DFT results

| crystal | symmetry | theory | volume per atom [A^3/atom] |
|---|---|---|---|
| VZn3Ga3 | R-3m | DFT-r2SCAN | 15.6 |